First-principles data

## reactant complex of the gas-phase protolysis Ru(acac)2(CO)2 + HCl → Ru(acac)Cl(CO)2 + Hacac, singlet; Hacac: acetylacetone (enol), acac: acetylacetonate
ωB97X-D3(BJ) results
scissile Ru–O bond distance: 2.05 Å
bond order (Mayer) of the Ru–O bond broken on going from reactants to products: 0.86
scissile H–Cl bond distance: 1.31 Å
bond order (Mayer) of the H–Cl bond broken on going from reactants to products: 0.91
distance between the Ru and Cl atoms that become bonded in the reaction: 4.47 Å
MBO(Ru–Cl) for the bond formed during the reaction: 0.00

## reactant complex of the gas-phase ligand exchange Ru(acac)2(CO)2 + AlH3 → RuH(acac)(CO)2 + AlH2(acac), singlet; acac: acetylacetonate
ωB97X-D3(BJ) results
scissile Ru–O bond distance: 2.07 Å
bond order (Mayer) of the Ru–O bond broken on going from reactants to products: 0.70
scissile Al–H bond distance: 1.60 Å
bond order (Mayer) of the Al–H bond broken on going from reactants to products: 0.95
distance between the Ru and H atoms that become bonded in the reaction: 3.35 Å
MBO(Ru–H) for the bond formed during the reaction: 0.00